{"formula": "CsPdBr3", "sg": "C2/c", "case": "(110) surface, 19.0 Å film", "xc": "r2SCAN", "average distance from each atom to its closest neighbor [Å]": 2.701, "slab thickness d between the centres of the outermost atoms [Å]": 17.55, "min. internuclear distance [Å]": 2.446}
{"formula": "Be2Zn3SSe4", "sg": "I-4m2, tetragonal", "case": "(100) facet, 3.8 Å film", "xc": "HSE06", "average distance from each atom to its closest neighbor [Å]": 2.225, "slab thickness d between the centres of the outermost atoms [Å]": 5.439, "min. internuclear distance [Å]": 1.982}
{"formula": "Mg3Rh2Zn4", "sg": "C2/m, monoclinic", "case": "(100) facet, 4.2 Å film", "xc": "r2SCAN", "average distance from each atom to its closest neighbor [Å]": 2.548, "slab thickness d between the centres of the outermost atoms [Å]": 3.218, "min. internuclear distance [Å]": 2.471}
{"formula": "SnSi3C", "sg": "Imm2, orthorhombic", "case": "(010) facet, 3.8 Å film", "xc": "r2SCAN", "average distance from each atom to its closest neighbor [Å]": 2.204, "slab thickness d between the centres of the outermost atoms [Å]": 3.764, "min. internuclear distance [Å]": 1.991}
{"formula": "Ta3Nb8", "sg": "C2/m", "case": "(001) surface, 12.4 Å film", "xc": "r2SCAN", "average distance from each atom to its closest neighbor [Å]": 2.727, "slab thickness d between the centres of the outermost atoms [Å]": 11.36, "min. internuclear distance [Å]": 2.631}
{"formula": "Ag5Cu4", "sg": "P31m", "case": "(10-10) surface, 4.1 Å film", "xc": "r2SCAN", "average distance from each atom to its closest neighbor [Å]": 2.563, "slab thickness d between the centres of the outermost atoms [Å]": 2.817, "min. internuclear distance [Å]": 2.328}
{"formula": "Ti4FeNi", "case": "(110) slab, about 8 Å thick, with Co for the outermost Fe", "xc": "PBEsol", "average distance from each atom to its closest neighbor [Å]": 2.433, "thickness t measured between outermost atomic centres [Å]": 6.211, "nearest-neighbour distance from a substitution site to the rest of the slab [Å]": 2.399}
{"formula": "TiRu3P2", "sg": "Pmc21", "case": "(010) surface, 6.8 Å film", "xc": "r2SCAN", "average distance from each atom to its closest neighbor [Å]": 2.319, "slab thickness d between the centres of the outermost atoms [Å]": 5.139, "min. internuclear distance [Å]": 2.213}
{"formula": "Cd2OS", "sg": "Cm, monoclinic", "case": "(010) facet, 3.9 Å film", "xc": "HSE06", "average distance from each atom to its closest neighbor [Å]": 2.175, "slab thickness d between the centres of the outermost atoms [Å]": 3.585, "min. internuclear distance [Å]": 2.072}
{"formula": "Nb3Ni5Sb5", "sg": "C2, monoclinic", "case": "(100) facet, 4.6 Å film", "xc": "r2SCAN", "average distance from each atom to its closest neighbor [Å]": 2.459, "slab thickness d between the centres of the outermost atoms [Å]": 3.645, "min. internuclear distance [Å]": 2.365}
{"formula": "ordered Hg0.75Zn0.25Te", "sg": "R3m, rhombohedral", "case": "(11-20) facet, 4.5 Å film", "xc": "r2SCAN", "average distance from each atom to its closest neighbor [Å]": 2.694, "slab thickness d between the centres of the outermost atoms [Å]": 2.907, "min. internuclear distance [Å]": 2.569}
{"formula": "BaAu3Si", "sg": "R3m, rhombohedral", "case": "(11-20) facet, 6.8 Å film", "xc": "r2SCAN", "average distance from each atom to its closest neighbor [Å]": 2.579}
{"formula": "Mg5Rh6Si", "sg": "Cmmm, orthorhombic", "case": "(010) facet, 19.3 Å film", "xc": "r2SCAN", "average distance from each atom to its closest neighbor [Å]": 2.559, "slab thickness d between the centres of the outermost atoms [Å]": 17.77, "min. internuclear distance [Å]": 2.430}
{"formula": "Co4Ni3", "sg": "Immm", "case": "(110) surface, 6.0 Å film", "xc": "PBEsol", "average distance from each atom to its closest neighbor [Å]": 2.403, "slab thickness d between the centres of the outermost atoms [Å]": 3.940, "min. internuclear distance [Å]": 2.393}
{"formula": "TaNb4", "sg": "I4/m", "case": "(001) surface, 6.5 Å film", "xc": "r2SCAN", "average distance from each atom to its closest neighbor [Å]": 2.651, "slab thickness d between the centres of the outermost atoms [Å]": 4.808, "min. internuclear distance [Å]": 2.623}
{"formula": "PtNi5", "sg": "P-3m1, trigonal", "case": "(10-10) facet, 6.6 Å film", "xc": "r2SCAN", "average distance from each atom to its closest neighbor [Å]": 2.414, "slab thickness d between the centres of the outermost atoms [Å]": 5.573, "min. internuclear distance [Å]": 2.378}